Calculated properties

wurtzite Al0.67Sc0.33N doped with 16.7% B on the cation sites, (0001) film, in-plane biaxial strain +2%, a single quasi-random Al24Sc16B8N48 configuration by LDA (remark: the same calculation in HSE06 missed its lab check) => calculated energy gap (counting any defect levels) 1.92 eV
gas-phase reaction ZrCp2(OtBu)2 → ZrCp2(OH)(OtBu) + Me2C=CH2 by transition-state theory on r²SCAN-D4//PBE0-D3(BJ) (remark: not checked against measurements) => log10[k∞(200 °C)/s⁻¹] -12.1, log10[k∞(300 °C)/s⁻¹] -7.6, log10[k∞(400 °C)/s⁻¹] -4.5
ordered In0.125Al0.875N (Cm), Ni-for-In substitution (Ni_In), atomically ordered alloy by DD-RSH-CAM (remark: this method missed its lab check) => highest stable charge q 1 e, lowest thermodynamically stable charge state -1 e
non-defective Al–O bond near the a-Al2O3/In2O3(001) (bixbyite) interface, 0.4 Å into the amorphous Al2O3 from interface 1, total charge 0, reaction: Al-O + H2 → Al-H + H-O by HSE06 (remark: one path at one site in one model; the bonds that change differ from those named; not checked against measurements) => IS energy referenced to the separated reactants, neutral site and gas-phase H2 1.09 eV, energy at the top of the minimum-energy path relative to the unreacted neutral site and isolated H2 2.29 eV, energy change from the isolated neutral site and gaseous H2 to the final state 2.14 eV